First-principles data

Formula; Symmetry; Method; Remark; Electron effective mass [electron masses]
Na2S2ScSe2Y; P2/m; DFT-LDA; doubtful; 0.54
cesium rubidium potassium hydride (CsRb2KH4); Cmmm; AM05; -; 0.50
KTlSeS; Ima2; r²SCAN+D3(BJ); -; 0.40
HfO8Si2Sn; P2/m; N12; -; 0.62